CoPdSi₂ in P2₁ | GGA-PBEsol | volume: 12 Å³/atom